Simulation summary

Calculations on Hf-site Zr in tetragonal Hf2Au (I4/mmm) (under -0.75% of biaxial strain in the (001) plane, 1 in 18) with AM05 yield a density of states within about 0.4 eV of the Fermi level of 0.490 states/eV per atom.
Calculations on orthorhombic PdSe2 with GGA-PBEsol yield a density of states within about 0.4 eV of the Fermi level of 0.556 states/eV per atom.